With r2SCAN+rVV10, we obtain for a freestanding (101)-oriented tetragonal HfO₂ (P42/nmc) thin film with a thickness of 5 cation layers (hkl for a 3.6 × 3.6 × 5.2 Å cell, ε_biax = -1.5%, bare) (remark: not checked against measurements; the k-mesh can miss a band edge) an average ionization potential of the two surfaces of 7.32 eV, an electron affinity averaged over both surfaces of 2.52 eV and a theoretical energy gap (counting any surface states) of 4.80 eV.
Calculations on an isolated slab with 7 metal-atom layers built from bulk non-polar Pbcn ZrO₂ in the (101) orientation (clean slab, indexed to a 5.0 × 5.6 × 5.2 Å bulk cell) with r2SCAN+rVV10 (remark: the same calculation in HSE06 missed its lab check; the Pbcn crystal isn't quite a minimum; the k-mesh can miss a band edge) yield a bulk-referenced ionization potential on the side with the higher vacuum level of 6.78 eV and an ionization energy (IE) from the bulk VBM to the lower of the two faces' vacuum levels of 6.18 eV.